| Crystal | Symmetry | Case | experimental value | Functional | Remark | Result |
|---|---|---|---|---|---|---|
| In$_3$Sc$_2$Y$_3$N$_8$ | Pm, monoclinic | - | - | DFT (PBEsol) | - | calculated widest gap near the Fermi level 1.176 eV; calculated gap between filled and empty levels 1.176 eV |
| scheelite HfGeO$_4$ | - | scandium dopant on a hafnium site, substitution level 1/4 | - | DFT (PBE) | - | lattice constant a 4.901 Å; lattice constant c 10.67 Å; mean distance from the doped site to its 8 nearest neighbours 2.241 Å; change in volume per atom 0.337 % |
| 3C-SiC | F-43m | P substituting for C, 1 in 27 | - | DFT (PBE) | doubtful | net spin moment of the cell 0.000 μB; largest spin moment on one atom 0.000 μB |
| MnP | Pnma, orthorhombic | (100) facet, thickness t = 5.1 Å | - | RPBE | doubtful: it includes the strain energy of another functional's geometry | surface energy 2.1 J/m2 |
| hexagonal ZnS | - | (11$\bar{2}$0) facet, thickness t = 9.5 Å | bulk ZnS (2H, P63mc): band gap 3.91 eV (2 K, gap at Gamma) | DFT (PBEsol) | - | calculated band gap 2.6 eV |
| HfTi$_2$CN$_2$ | P$\bar{3}$m1, trigonal | - | - | LAK | - | density of states within about 0.4 eV of the Fermi level 0.310 states/eV per atom |
| NbTaN$_2$ | Pmc2$_1$, orthorhombic | titanium dopant on a tantalum site, Ti doping level: 12.5% | - | DFT (PBE) | - | density of states within about 0.4 eV of the Fermi level 0.373 states/eV per atom |
| InSb | - | (110) facet, thickness t = 14.1 Å | - | r2SCAN meta-GGA | doubtful: it includes the strain energy of another functional's geometry | surface energy 0.4 J/m2 |
| Zr$_2$HfN$_3$ | P$\bar{3}$m1, trigonal | (10$\bar{1}$0) facet, thickness t = 5.6 Å | - | DFT (PBE) | - | surface energy 2.5 J/m2 |
| K$_2$BrCl | P4/mmm, tetragonal | neutral bromine vacancy, vs. pure elements, 32 atoms/cell | - | DFT (PBEsol) | - | defect formation energy 4.2 eV |
| VO$_2$(R) | - | (001) facet, thickness t = 4.3 Å | - | DFT (PBE) | - | surface energy 1.4 J/m2 |
| Ge$_3$Si$_5$C$_5$Sn$_3$ | Pm, monoclinic | - | - | LAK | - | density of states within about 0.4 eV of the Fermi level 0.098 states/eV per atom |
| TiTaRu2 | Fm-3m | (110) surface, 8.8 Å film | - | DFT (PBEsol) | doubtful | density of states within about 0.2 eV of the Fermi level 0.685 states/eV per atom |
| thortveitite-type Cd$_2$As$_2$O$_7$ | - | (110) facet, thickness t = 11.1 Å | - | DFT (PBEsol) | - | electron affinity 5.6 eV |
| YPaO4 | I41/amd | neutral Li interstitial, 24-atom cell | - | HSEsol | doubtful | net spin moment of the cell 0.000 μB; largest spin moment on one atom 0.000 μB |
| Mg3HgSTe3 | P3m1 | (11-20) surface, 8.9 Å film | - | DFT (PBEsol) | - | surface energy 0.3 J/m2 |
| Ga$_5$P$_3$As$_2$ | R3m, rhombohedral | (11$\bar{2}$0) facet, thickness t = 7.9 Å | - | DFT (PBE) | - | ionization energy 5.2 eV |
| perovskite MnRbF$_3$ | Pm$\bar{3}$m, cubic | - | - | PBE+U | - | calculated widest gap near the Fermi level 4.540 eV; calculated gap between filled and empty levels 4.540 eV |
| Mo$_2$Se$_3$Te | - | 2D sheet | - | HSE06@PBE | doubtful | electron affinity 3.3 eV |
| GeSiO$_4$ | Pmn2$_1$, orthorhombic | (100) facet, thickness t = 8.3 Å | - | DFT (PBEsol) | - | calculated smallest direct gap 1.325 eV |
| AlGaN$_2$ | - | (11$\bar{2}$0) surface slab, ~8 Å thick, outermost Al replaced by In | - | HSE06@PBE | - | ionization energy 6.3 eV |
| Cs$_2$SiCl$_3$F$_3$ | Fmm2, orthorhombic | - | - | r2SCAN meta-GGA | doubtful: the cell and its end members may not have kept one structure | energy of mixing from Cs2SiF6 and Cs2SiCl6 in the Fm-3m structure 17.14 meV/atom |
| 2H-InCuO$_2$ | P6$_3$/mmc, hexagonal | neutral copper vacancy, vs. pure elements, 32 atoms/cell | - | MACE-MPA-0 (machine-learned potential) | - | defect formation energy 0.7 eV |
| TiNiSi4 | R-3m | (11-20) surface, 7.3 Å film | - | DFT (PBE) | doubtful: it includes the strain energy of another functional's geometry | surface energy 1.4 J/m2 |